Q: What does B3LYP-D4/C-PCM with no outer waters give for the [Ni(CH₄N₂S)(H₂O)₅]²⁺ complex in water (octahedral, triplet, ligand bound by 1 S; ligand, in any protonation state: thiourea)?
A: The d(Ni–S_ligand) is 2.420 Å, the shortest Ni–OH2 bond length is 2.095 Å and the longest Ni–OH2 bond length is 2.117 Å.